DFT results

At the DFT-PBEsol level, an isolated Ru adatom on Cu(100) covered with 0.25 ML of C (remark: the same calculation in r2SCAN+rVV10 missed its lab check on metal adatoms; the adatom is metastable, as it's lower once it enters or rearranges the surface; the added element's arrangement is assumed) shows an adsorption energy from the free atom (negative if bound) of -5.504 eV.
According to DFT-PBEsol, a single W adatom on Ru(0001) with 0.25 ML Mn substituted into the top layer (remark: the same calculation in r2SCAN+rVV10 missed its lab check on metal adatoms; the added element's arrangement is assumed) has an adsorption energy from the free atom (negative if bound) of -7.803 eV.
At the DFT-PBEsol level, Cu on W(110)-supported pseudomorphic bilayer Mo (one adatom) (remark: the same calculation in r2SCAN+rVV10 missed its lab check on metal adatoms; the added element's arrangement is assumed) shows an adsorption energy from the free atom (negative if bound) of -3.683 eV.
At the r²SCAN+rVV10 level, one adsorbed Ru atom on a (110)-oriented Ta substrate compressed by 1.5% along both in-plane directions (remark: this method missed its lab check on metal adatoms) shows an adsorption energy from the free atom (negative if bound) of -6.934 eV.